Simulation summary

| crystal | case | functional | remark | result |
|---|---|---|---|---|
| gaseous Mg(tBu)Cl | name: (tert-butyl)chloromagnesium | ωB97M-V//ωB97X-D3(BJ) | - | C 2p share of the orbital emptied by vertical ionization 60 %; H 1s share of the orbital emptied by vertical ionization 19 %; Mg 3s share of the orbital emptied by vertical ionization 10 %; Cl 3p share of the orbital emptied by vertical ionization 4 %; root-mean-square radius of the orbital emptied by vertical ionization 1.8 Å |
| gaseous AuMe3(PMe3) | name: trimethyl(trimethylphosphine)gold | ωB97M-V//ωB97X-D3(BJ) | - | C 2p share of the orbital emptied by vertical ionization 85 %; C 2s share of the orbital emptied by vertical ionization 7 %; share of the orbital emptied by vertical ionization that lies outside the free atoms' occupied shells 4 %; root-mean-square radius of the orbital emptied by vertical ionization 2.2 Å |
| gaseous SiH3(CH2tBu) | name: (neopentyl)silane | ωB97M-V//ωB97X-D3(BJ) | - | C 2p share of the orbital emptied by vertical ionization 64 %; H 1s share of the orbital emptied by vertical ionization 16 %; Si 3p share of the orbital emptied by vertical ionization 16 %; root-mean-square radius of the orbital emptied by vertical ionization 2.0 Å |
| gaseous Li(allyl) | name: (allyl)lithium | ωB97M-V//ωB97X-D3(BJ) | - | C 2p share of the orbital emptied by vertical ionization 96 %; root-mean-square radius of the orbital emptied by vertical ionization 1.8 Å |
| gaseous Ti(MeCp)Br3 | name: tribromo(methylcyclopentadienyl)titanium | ωB97M-V//ωB97X-D3(BJ) | - | C 2p share of the orbital emptied by vertical ionization 48 %; Br 4p share of the orbital emptied by vertical ionization 41 %; Ti 3d share of the orbital emptied by vertical ionization 6 %; root-mean-square radius of the orbital emptied by vertical ionization 2.5 Å |
| gaseous MeC≡CMe | name: 2-butyne | ωB97M-V//ωB97X-D3(BJ) | - | C 2p share of the orbital emptied by vertical ionization 86 %; H 1s share of the orbital emptied by vertical ionization 12 %; root-mean-square radius of the orbital emptied by vertical ionization 1.5 Å |
| gaseous Zn(acac)2 | name: bis(acetylacetonato)zinc | ωB97M-V//ωB97X-D3(BJ) | - | C 2p share of the orbital emptied by vertical ionization 59 %; O 2p share of the orbital emptied by vertical ionization 36 %; root-mean-square radius of the orbital emptied by vertical ionization 1.8 Å |
| gaseous SnMe3(O2CH) | name: (formato)trimethyltin | ωB97M-V//ωB97X-D3(BJ) | - | C 2p share of the orbital emptied by vertical ionization 50 %; O 2p share of the orbital emptied by vertical ionization 28 %; Sn 5p share of the orbital emptied by vertical ionization 10 %; H 1s share of the orbital emptied by vertical ionization 7 %; root-mean-square radius of the orbital emptied by vertical ionization 2.4 Å |
| gaseous InMe | name: methylindium | ωB97M-V//ωB97X-D3(BJ) | - | C 2p share of the orbital emptied by vertical ionization 36 %; In 5s share of the orbital emptied by vertical ionization 28 %; In 5p share of the orbital emptied by vertical ionization 24 %; C 2s share of the orbital emptied by vertical ionization 4 %; share of the orbital emptied by vertical ionization that lies outside the free atoms' occupied shells 5 %; root-mean-square radius of the orbital emptied by vertical ionization 2.0 Å |
| gaseous Hf(vinyl)4 | name: tetravinylhafnium | ωB97M-V//ωB97X-D3(BJ) | - | C 2p share of the orbital emptied by vertical ionization 65 %; Hf 5d share of the orbital emptied by vertical ionization 16 %; H 1s share of the orbital emptied by vertical ionization 10 %; C 2s share of the orbital emptied by vertical ionization 5 %; root-mean-square radius of the orbital emptied by vertical ionization 2.4 Å |
| gaseous PdCp(allyl) | name: (allyl)(cyclopentadienyl)palladium | ωB97M-V//ωB97X-D3(BJ) | - | C 2p share of the orbital emptied by vertical ionization 74 %; Pd 4d share of the orbital emptied by vertical ionization 23 %; root-mean-square radius of the orbital emptied by vertical ionization 2.0 Å |
| gaseous GaH2Me | name: dihydrido(methyl)gallium | ωB97M-V//ωB97X-D3(BJ) | - | C 2p share of the orbital emptied by vertical ionization 53 %; H 1s share of the orbital emptied by vertical ionization 24 %; Ga 4p share of the orbital emptied by vertical ionization 16 %; root-mean-square radius of the orbital emptied by vertical ionization 1.7 Å |
| gaseous InMe2Ph | name: dimethyl(phenyl)indium | ωB97M-V//ωB97X-D3(BJ) | - | C 2p share of the orbital emptied by vertical ionization 72 %; In 5p share of the orbital emptied by vertical ionization 11 %; C 2s share of the orbital emptied by vertical ionization 7 %; H 1s share of the orbital emptied by vertical ionization 6 %; root-mean-square radius of the orbital emptied by vertical ionization 2.2 Å |
| gaseous Pt(MeCp)Me3 | name: trimethyl(methylcyclopentadienyl)platinum | ωB97M-V//ωB97X-D3(BJ) | - | C 2p share of the orbital emptied by vertical ionization 70 %; Pt 5d share of the orbital emptied by vertical ionization 22 %; H 1s share of the orbital emptied by vertical ionization 5 %; root-mean-square radius of the orbital emptied by vertical ionization 2.1 Å |
| gaseous CH3CHFCH3 | name: 2-fluoropropane | ωB97M-V//ωB97X-D3(BJ) | - | C 2p share of the orbital emptied by vertical ionization 38 %; H 1s share of the orbital emptied by vertical ionization 30 %; F 2p share of the orbital emptied by vertical ionization 29 %; root-mean-square radius of the orbital emptied by vertical ionization 1.6 Å |
| gaseous ScMe3 | name: trimethylscandium | ωB97M-V//ωB97X-D3(BJ) | - | C 2p share of the orbital emptied by vertical ionization 76 %; Sc 3d share of the orbital emptied by vertical ionization 11 %; C 2s share of the orbital emptied by vertical ionization 5 %; root-mean-square radius of the orbital emptied by vertical ionization 2.0 Å |
| gaseous MeCpH | name: 1-methylcyclopentadiene | ωB97M-V//ωB97X-D3(BJ) | - | C 2p share of the orbital emptied by vertical ionization 95 %; root-mean-square radius of the orbital emptied by vertical ionization 1.8 Å |
| gaseous MoMe6 | name: hexamethylmolybdenum | ωB97M-V//ωB97X-D3(BJ) | - | C 2p share of the orbital emptied by vertical ionization 67 %; Mo 4d share of the orbital emptied by vertical ionization 17 %; H 1s share of the orbital emptied by vertical ionization 7 %; C 2s share of the orbital emptied by vertical ionization 6 %; root-mean-square radius of the orbital emptied by vertical ionization 2.1 Å |
| gaseous In(allyl)2 | name: bis(allyl)indium | ωB97M-V//ωB97X-D3(BJ) | - | C 2p share of the orbital emptied by vertical ionization 39 %; In 5p share of the orbital emptied by vertical ionization 31 %; In 5s share of the orbital emptied by vertical ionization 21 %; share of the orbital emptied by vertical ionization that lies outside the free atoms' occupied shells 5 %; root-mean-square radius of the orbital emptied by vertical ionization 2.4 Å |
| gaseous GaMe2(NCO) | name: (isocyanato)dimethylgallium | ωB97M-V//ωB97X-D3(BJ) | - | C 2p share of the orbital emptied by vertical ionization 41 %; N 2p share of the orbital emptied by vertical ionization 31 %; O 2p share of the orbital emptied by vertical ionization 17 %; root-mean-square radius of the orbital emptied by vertical ionization 2.3 Å |
| gaseous GePhCl3 | name: trichloro(phenyl)germane | ωB97M-V//ωB97X-D3(BJ) | - | C 2p share of the orbital emptied by vertical ionization 98 %; root-mean-square radius of the orbital emptied by vertical ionization 1.8 Å |
| gaseous Si(CH2Ph)Cl3 | name: (benzyl)trichlorosilane | ωB97M-V//ωB97X-D3(BJ) | - | C 2p share of the orbital emptied by vertical ionization 92 %; root-mean-square radius of the orbital emptied by vertical ionization 2.1 Å |
| gaseous GaMe2(OCH2CF3) | name: dimethyl(2,2,2-trifluoroethoxo)gallium | ωB97M-V//ωB97X-D3(BJ) | - | C 2p share of the orbital emptied by vertical ionization 48 %; O 2p share of the orbital emptied by vertical ionization 33 %; H 1s share of the orbital emptied by vertical ionization 7 %; Ga 4p share of the orbital emptied by vertical ionization 4 %; root-mean-square radius of the orbital emptied by vertical ionization 2.0 Å |
| gaseous CH2=CF | name: 1-fluorovinyl radical | ωB97M-V//ωB97X-D3(BJ) | spin-contaminated | C 2p share of the orbital emptied by vertical ionization 58 %; C 2s share of the orbital emptied by vertical ionization 15 %; F 2p share of the orbital emptied by vertical ionization 15 %; H 1s share of the orbital emptied by vertical ionization 8 %; share of the orbital emptied by vertical ionization that lies outside the free atoms' occupied shells 4 %; root-mean-square radius of the orbital emptied by vertical ionization 1.3 Å |
| gaseous HfCl4(C2H4) | name: tetrachloro(ethylene)hafnium | ωB97M-V//ωB97X-D3(BJ) | - | C 2p share of the orbital emptied by vertical ionization 53 %; Cl 3p share of the orbital emptied by vertical ionization 44 %; root-mean-square radius of the orbital emptied by vertical ionization 2.4 Å |
| gaseous Ga(allyl) | name: (allyl)gallium | ωB97M-V//ωB97X-D3(BJ) | - | C 2p share of the orbital emptied by vertical ionization 73 %; Ga 4p share of the orbital emptied by vertical ionization 16 %; Ga 4s share of the orbital emptied by vertical ionization 5 %; root-mean-square radius of the orbital emptied by vertical ionization 1.9 Å |
| gaseous PtMe2(cod) | name: (1,5-cyclooctadiene)dimethylplatinum | ωB97M-V//ωB97X-D3(BJ) | - | C 2p share of the orbital emptied by vertical ionization 45 %; Pt 5d share of the orbital emptied by vertical ionization 38 %; Pt 6s share of the orbital emptied by vertical ionization 11 %; root-mean-square radius of the orbital emptied by vertical ionization 1.8 Å |
| gaseous InCpCl2 | name: dichloro(cyclopentadienyl)indium | ωB97M-V//ωB97X-D3(BJ) | - | C 2p share of the orbital emptied by vertical ionization 90 %; Cl 3p share of the orbital emptied by vertical ionization 4 %; root-mean-square radius of the orbital emptied by vertical ionization 1.8 Å |
| gaseous CuCp(PMe3) | name: (cyclopentadienyl)(trimethylphosphine)copper | ωB97M-V//ωB97X-D3(BJ) | - | C 2p share of the orbital emptied by vertical ionization 76 %; Cu 3d share of the orbital emptied by vertical ionization 20 %; root-mean-square radius of the orbital emptied by vertical ionization 1.9 Å |
| gaseous SnMe3(OSiMe3) | name: trimethyl(trimethylsiloxo)tin | ωB97M-V//ωB97X-D3(BJ) | - | C 2p share of the orbital emptied by vertical ionization 44 %; O 2p share of the orbital emptied by vertical ionization 43 %; root-mean-square radius of the orbital emptied by vertical ionization 2.2 Å |
| gaseous ZnHEt | name: ethylhydridozinc | ωB97M-V//ωB97X-D3(BJ) | - | C 2p share of the orbital emptied by vertical ionization 58 %; H 1s share of the orbital emptied by vertical ionization 33 %; share of the orbital emptied by vertical ionization that lies outside the free atoms' occupied shells 4 %; root-mean-square radius of the orbital emptied by vertical ionization 1.9 Å |
| gaseous C2F5CN | name: pentafluoropropionitrile | ωB97M-V//ωB97X-D3(BJ) | - | C 2p share of the orbital emptied by vertical ionization 36 %; N 2p share of the orbital emptied by vertical ionization 33 %; F 2p share of the orbital emptied by vertical ionization 25 %; root-mean-square radius of the orbital emptied by vertical ionization 1.9 Å |